Computed values

Compound; Symmetry; Case; Theory; Remark; Resonance frequency for phonon scattering [THz]
4H-SiC; P63mc; Pt on Si's site, 4H polytype, hexagonal (h) Si site, charge +2; PBEsol (partly with r2SCAN force constants) + T-matrix; "not checked against measurements; the defect's scattering is probably a little low; a weak resonance can come from the cell's size; from a small supercell, whose images affect the defect strongly"; 3.1
AlN; -; Sc_Al defect, uncharged; HSE06 (partly with r2SCAN force constants) + T-matrix; not checked against measurements; 5.3
zinc-blende BN; -; Na_B defect, charge state +1, 3 unpaired electrons; r2SCAN + T-matrix; "not checked against measurements; the defect's scattering is probably a little low; a weak resonance can come from the cell's size; leaves out scattering by the defect's spin or reorientation"; 5.3
Si; -; Mo_Si defect, uncharged, 2 unpaired e⁻; r2SCAN + T-matrix; "not checked against measurements; leaves out scattering by the defect's spin or reorientation"; 2.5
C; Fd-3m; Ni_C defect, charge state -1, 3 unpaired electrons; PBEsol (partly with r2SCAN force constants) + T-matrix; "not checked against measurements; leaves out scattering by the defect's spin or reorientation; from a small supercell, whose images affect the defect strongly"; 7.7
GaAs; -; Sb_Ga defect, q = +1, 1 unpaired spin; r2SCAN + T-matrix; "not checked against measurements; the defect's scattering is probably a little low; a weak resonance can come from the cell's size; leaves out scattering by the defect's spin or reorientation"; 1.4
cubic BP; -; Si_B defect, net charge +1 e; HSE06 (partly with r2SCAN force constants) + T-matrix; not checked against measurements; 6.6
AlAs; -; Sb_Al defect, uncharged; PBEsol (partly with r2SCAN force constants) + T-matrix; "not checked against measurements; from a small supercell, whose images affect the defect strongly"; 1.3
beta-Si3N4; -; Fe_Si defect, charge state -1, 5 unpaired electrons; PBEsol (partly with r2SCAN force constants) + T-matrix; "not checked against measurements; the defect's scattering is probably a little low; a weak resonance can come from the cell's size; leaves out scattering by the defect's spin or reorientation; this method makes the pure crystal's conductivity far too high"; 5.0
zinc-blende GaP; F-43m; Y on Ga's site, neutral; PBEsol (partly with r2SCAN force constants) + T-matrix; "not checked against measurements; from a small supercell, whose images affect the defect strongly"; 1.7
InAs; -; Al_In defect, uncharged; PBEsol (partly with r2SCAN force constants) + T-matrix; "not checked against measurements; the host's gap nearly or wholly closes in this functional"; 2.3
rutile SnO2; -; Nb_Sn defect, net charge +1 e; HSE06 (partly with r2SCAN force constants) + T-matrix; "not checked against measurements; the defect's scattering is probably a little low; a weak resonance can come from the cell's size; the change in the bonds probably reaches beyond the atoms calculated"; 2.6
α-Al2O3; R-3c; Sc_Al defect, uncharged; PBEsol (partly with r2SCAN force constants) + T-matrix; not checked against measurements; 6.0
ZnInGaO4; R3m; Sb_Zn defect, ordered structure, +1 charge state; HSE06 (partly with r2SCAN force constants) + T-matrix; "not checked against measurements; the defect's scattering is probably a little low; a weak resonance can come from the cell's size; the real, disordered material conducts heat much less well"; 1.4